We ran DFT-r2SCAN on interstitial H near the interface of GeO2 on Ge(110) (0.9 Å into the amorphous GeO2 from interface 2, bonded to 1 O at charge +1, bonded to 1 O at charge -1) (remark: one site in one model; one charge is only metastable; includes a wider rearrangement of the stack; the H stays a proton, with its electrons on the stack's own atoms; the same calculation in HSE06 missed its lab check) and found that its +1/-1 CTL with respect to the VBM of Ge is 0.36 eV.